Computed values

| Crystal | System | Theory | Remark | Minimum log10 ratio of the uptake rate on Mo(110) to that on SiOCH at 400 °C | Minimum log10 ratio of the uptake rate on Mo(110) to that on SiOCH at 550 °C | Upper limit of the log10 uptake-rate ratio Mo(110)/SiOCH at 400 °C | Upper limit of the log10 uptake-rate ratio Mo(110)/SiOCH at 550 °C |
|---|---|---|---|---|---|---|---|
| bare Mo(110) versus methylated amorphous SiO2 (a model of SiOCH), with 2.8 Si-CH3 and 1.4 OH per nm² | initial uptake of MoCl5 after the inhibitor pyridine (100 Pa; a full layer wherever it stays), precursor at 10 Pa | transition-state theory on optB88-vdW//r²SCAN+rVV10 (no better than guessing on published processes) | r2SCAN+rVV10 missed its lab check on sticking probabilities; first steps on ideal surfaces, not a film's selectivity; one patch of a glass that a learned potential made; the limits are for a further step that takes 1 s or no time; the slab may have a lower form; this approach missed its lab check on selectivity; uptake on Mo(110) may be too high | -3.8 | -5.5 | 2.9 | 3.2 |